Simulation summary

Task: estimate the HSE06 on r2SCAN+rVV10 geometries result for 2D SnTe (monolayer, SnS prototype) (armchair-direction strain of +4%, laterally clamped, geometry optimization from a polar state) (remark: not checked against measurements).
Answer: valence band maximum relative to the vacuum above (at 0.80 of the way from Γ to X) -4.501 eV and conduction band edge Ec at 0.83 of the Γ–Y distance from the zone center, relative to the vacuum level on the upper side -3.226 eV

Task: estimate the ωB97M(2)//PBE0-D3(BJ) result for the gas-phase reaction LaCp3(AsH3) → LaCp3 + AsH3 (remark: not checked against measurements).
Answer: bond dissociation energy at 298 K (as an enthalpy) 44.8 kJ mol⁻¹

Task: estimate the rev-vdW-DF2 result for substitutional Mg on one Si site 4.5 Å below the Si-terminated IrSi(011) surface (axes chosen so that b < a < c) (remark: this method missed its lab check on pure metals; a whole plane shifted sideways, so it may depend on the slab's size).
Answer: substitutional energy of Mg at the Si site (μ_Mg and μ_Si from the pure solids) 1.52 eV

Q: What does CCSD(T)//ωB97X-D3(BJ) give for the homogeneous gas-phase protolytic reaction between BCl3 and N2H4 producing BCl2NHNH2 and HCl?
A: The enthalpy of reaction at 298 K is -63.6 kJ mol⁻¹.

Task: estimate the DFT (r2SCAN) result for an O atom (bonded to 3 Zn; 3.59 Å from the defect) at interstitial H (charge -1; as a hydroxyl; nearest metals Zn at 2.4 Å, Zn at 2.4 Å, Zn at 2.6 Å, Zn at 2.6 Å and Zn at 3.3 Å) in amorphous Ga-Zn mixed oxide with a molar Ga-to-Zn ratio of 1:5 (remark: such values missed their lab check; a learned potential made the glass; it may ionize in a larger cell; metals trap two of the electrons, and in HSE06 such forms are almost never as stable as charge +1; includes a lasting rearrangement of the glass).
Answer: ¹⁷O quadrupole coupling constant (C_Q) 3.07 MHz and ηQ 0.76

Q: What does r2SCAN+rVV10 give for CoCp2 adsorbed on bare Si(100), with buckled dimers (p(2×2)) (molecularly adsorbed at 0.85 per nm²) (remark: partly dissociated, with a bond stretched by over 18%)?
A: The surface deformation energy is 0.45 eV, the deformation energy of the adsorbate is 2.81 eV, the adsorbate-surface interaction energy relative to the deformed fragments is -5.73 eV and the change in nonlocal dispersion energy on adsorption is -0.53 eV.

Task: estimate the transition-state theory on RPBE with PBEsol's prefactor result for a single Ru adatom at the triangular-microfacet B-type step edge of Ru(0001), Co-substituted at every third edge site (remark: the same calculation in r2SCAN+rVV10 missed its lab check on barriers; functionals disagree on its spin; the added element's arrangement is assumed; the prefactor is assumed, and may be tenfold off).
Answer: kex,down per path (T = 25 °C) 8.4e+06 s⁻¹, kex,down per path (T = 100 °C) 1.1e+08 s⁻¹, kex,down per path (T = 250 °C) 2.2e+09 s⁻¹ and kex,down per path (T = 400 °C) 1.1e+10 s⁻¹

Task: estimate the PBEsol + Landauer transport result for the stacking fault on (0 0 1) with displacement vector 1/4[1 1 0] in C54 TiSi2 (axes chosen with a < b < c) (remark: the same calculation in r2SCAN missed its lab check on pure metals' clean boundaries).
Answer: RA 0.912 fΩ m², mean reflection coefficient for electrons 32.8 % and Landauer–Büttiker conductance per unit area 0.3601 ×10¹⁵ S/m²

Task: estimate the r2SCAN+rVV10 result for Sr-doped polar orthorhombic Hf0.5Zr0.5O2 (Pca2₁) with Sr on 6.25% of cation sites and charge-compensating vacancies on 3.12% of O sites ((111) film with εxx = εyy = 0% in the film plane, one quasirandom Hf15Zr15Sr2O62 supercell, monodomain, index 1 for the long axis, index 3 for the polarization direction relative to fluorite) (remark: not checked against measurements).
Answer: piezoelectric tensor element e33 -1.46 C/m2, piezoelectric tensor element e31 -1.20 C/m2, piezoelectric tensor element e32 -1.84 C/m2, piezoelectric tensor element e15 -0.27 C/m2 and piezoelectric tensor element e24 0.54 C/m2

Q: What does DFT (PBEsol) give for Hf-substituted wurtzite GaN (cation-site fraction 6.25%) with compensating cation vacancies (cation-site fraction 2.08%) (σ = 0, single SQS configuration, Ga44Hf3N48) (remark: not checked against measurements)?
A: The stiffened longitudinal acoustic velocity along c is 7.29 km s⁻¹.

Q: What does r2SCAN ΔSCF on r2SCAN+rVV10 geometries give for a Cl atom (in ClMoO2; bonded to Mo) of the adsorbed product of the step MoO2Cl2 → MoO2Cl* + Cl* on pristine GaAs(110) (surface concentration Γ = 0.74 nm⁻²) (remark: not checked against measurements; the product may have lower forms; less sure, as electrons probably drifted into a level that the hole pulls down)?
A: The Cl 2p3/2 binding energy minus that of Cl bonded to Mo in gaseous MoO2Cl2 is -2.27 eV and the final-state contribution to the Cl 2p3/2 core-level shift relative to Cl bonded to Mo in gas-phase MoO2Cl2 is -2.33 eV.

Task: estimate the ωB97M-V//ωB97X-D3(BJ) result for the gas-phase dissociation BBr3(NCMe)⁻ → BBr3⁻ + MeCN (NCMe: acetonitrile) (remark: not checked against measurements).
Answer: ΔE of dissociation at 0 K 1.13 eV

Task: estimate the r2SCAN-D4//ωB97X-D3(BJ) result for dissociative attachment of a free electron to an isolated TeO molecule producing Te and O⁻ (remark: not checked against measurements).
Answer: thermodynamic threshold (T = 0 K) 2.48 eV

Task: estimate the optB88-vdW//rev-vdW-DF2 result for the reaction HCHO* → HCO* + H* on Co(0001) (remark: not checked against measurements).
Answer: ΔrE for separately adsorbed species -0.26 eV

Q: What does RPBE + transition-state theory with r2SCAN vibrations give for the Ca vacancy on the Ca-terminated (010) surface of CrB-type CaSi (unreconstructed surface, lowest-energy termination) (remark: the same calculation in r2SCAN missed its lab check on pure metals' adatoms; uses lower magnetic states in which it wasn't relaxed)?
A: The log10 of the surface-defect hopping diffusivity in cm²/s at 300 °C, transverse to [001] is -14.8, the log10 of the surface-layer thickness–diffusivity product for mass transport (δD, cm^3 s^-1), 100 °C, across [001], at exact stoichiometry is -39.2, the log10 of the surface-layer thickness–diffusivity product for mass transport (δD, cm^3 s^-1), 300 °C, across [001], at exact stoichiometry is -28.7 and the log10 of the surface-layer thickness–diffusivity product for mass transport (δD, cm^3 s^-1), 400 °C, across [001], at exact stoichiometry is -25.8.

Q: What does RPBE + transition-state theory with r2SCAN vibrations give for PdSi (Pnma) (stoichiometric crystal) (remark: the same calculation in r2SCAN missed its lab check on diffusion in compounds; a lower path may exist)?
A: The -d ln D/d(1/kBT) at 300 °C, D being the net-transport (not tracer) diffusivity of Pd along b is 2.10 eV, the log₁₀(Db / cm² s⁻¹) for net Pd transport at 100 °C (non-tracer) is -30.0, the log₁₀(Db / cm² s⁻¹) for net Pd transport at 300 °C (non-tracer) is -20.1 and the log₁₀(Db / cm² s⁻¹) for net Pd transport at 400 °C (non-tracer) is -17.4.

Q: What does rev-vdW-DF2 give for the reaction Rh(C2H4)2(acac)(g) + 14 HCOOH(g) → Rh(s) + 23 CO(g) + 29/2 H2(g) + 7 H2O(g) (acac: acetylacetonate) (remark: this method missed its lab check, putting depositions too far uphill)?
A: The reaction energy (electronic) is 25.65 eV, the free energy change of the reaction at 200 °C, 1 bar of each gas is 1.64 eV, the free energy change of the reaction at 300 °C, 1 bar of each gas is -2.48 eV and the free energy change of the reaction at 400 °C, 1 bar of each gas is -6.60 eV.

Task: estimate the r2SCAN on r2SCAN+rVV10 geometries result for a C atom (in a molecule with no bond to the surface; bonded to 2 C and N) of intact adsorbed aniline on hydroxylated alpha-phase Al2O3 (0001) with 15.3 × 10¹⁴ bridging OH groups per cm² (surface concentration Γ = 0.73 nm⁻²).
Answer: Bader effective charge of carbon in the ground state 0.27 e, Bader charge of C with the core hole (hole charge included) -0.85 e and Bader electrons gained by the adsorbate upon core-hole creation (overestimates the charge transfer) 0.08

Task: estimate the B2GP-PLYP-D3(BJ)//ωB97X-D3(BJ) result for the gas-phase dissociative electron attachment e⁻ + BCl2(StBu) → BCl(StBu)⁻ + Cl (remark: not checked against measurements).
Answer: thermodynamic threshold (T = 0 K) 3.93 eV

Task: estimate the rev-vdW-DF2//r2SCAN+rVV10 result for AlMe2Cl adsorbed on hydroxylated wurtzite ZnO(10-10), with 3.0 terminal OH, 3.0 bridging OH and 3.0 H2O per nm² (molecularly adsorbed at 0.75 per nm²) (remark: not checked against measurements; a bond of the surface opens).
Answer: adsorption energy relative to half a free dimethylaluminium chloride molecule, [AlMe2Cl]2 -1.12 eV

Task: estimate the ωB97M-V/SMD//B3LYP-D4 with no outer waters result for [TeO2F3(OH)]²⁻ in aqueous solution (octahedral, S = 0).
Answer: smallest Wiberg bond order among the Te–F bonds 0.38, largest WBI among the Te–F bonds 0.39, lowest tellurium–oxido Wiberg bond order 0.94, largest Wiberg bond order between Te and an oxo ligand 0.95 and tellurium–hydroxo Wiberg bond order (WBO) 0.55

Task: estimate the B3LYP-D4/C-PCM result for the second intermediate for Si-N bond breaking in silicon nitride wet etching (cluster model Si(NH2)2(OH)-NHSiH3, aqueous, H2O attack assisted by HF) (3 further explicit waters, etchant at 1 mol/L, associative path; at this point: adduct).
Answer: silicon–nitrogen separation along the bond to the leaving group 1.735 angstrom

Q: What does PBEsol on r2SCAN+rVV10 geometries give for a short-circuited capacitor of (100)-oriented tetragonal ZrO2 (space group P42/nmc) with (110)-oriented tungsten electrodes (8 cation planes thick, clamped to the polar phase's lattice, pseudocubic indices, fourfold axis in the plane along the polar phase's long axis, bcc W strained to fit the film, abrupt single-domain model) (remark: not checked against measurements)?
A: The relative energy E_rel (reference: same electrode/film/electrode stack with a polar film) is 44 meV per formula unit and the part of the energy relative to the polar capacitor that comes from the two interfaces and the field is 0.08 J/m².

Q: What does DFT (r2SCAN) give for Si3N4 (P63/m, No. 176) (β-Si3N4 structure, uniaxial compression along [2-1-10], all other stress components relaxed) (remark: the structure may change to another form before the highest stress)?
A: The min. Si-N distance at max. stress (neighbors defined at zero strain) is 1.7 angstrom and the maximum Si–N bond length at peak stress (bonds as defined in the unstrained crystal) is 1.79 angstrom.